Computed values

compound	symmetry	system	functional	remark	smallest-magnitude principal component of A(⁸⁹Y) [MHz]	intermediate-magnitude principal value of the ⁸⁹Y hyperfine tensor [MHz]	yttrium-89 principal hyperfine coupling of greatest magnitude [MHz]
alpha-quartz germanium dioxide	-	(V_{O} + Y_{Ge}) complex, charge 0, spin 1/2, about C1 symmetry, nucleus: Y with 6 O at 2.07 to 3.01 Å, part of the defect, 3.47 Å from the atom with the most spin	HSE06	this charge is never the stable one; the isotropic part lacks core polarization	-3.26	-3.33	-4.43
α-alumina	#167	(Y_{Al} + Y_{Al}) complex, charge +2, spin 1, about C1 symmetry, nucleus: Y with 9 O at 2.04 to 2.91 Å, part of the defect, 6.14 Å from the atom with the most spin	HSE06	the isotropic part lacks core polarization	2.59	3.97	4.08
bixbyite yttrium oxide	-	Co_{Y} center, charge +2, spin 3, on the Y site with 6 O at a mean 2.28 Å, about C1 symmetry, nucleus: Y with 6 O at 2.20 to 2.45 Å, 3.81 Å from the atom with the most spin	HSE06	hardly checked against measurements for such a metal; a lower, rearranged state exists; the isotropic part lacks core polarization	0.75	1.30	1.34
aluminum nitride	-	(V_{Al} + Y_{Al}) complex, charge -2, spin 1/2, about Cs symmetry, nucleus: Y with 4 N at 2.17 to 2.26 Å, part of the defect, 4.51 Å from the atom with the most spin	HSE06	the isotropic part lacks core polarization	-0.39	0.70	0.83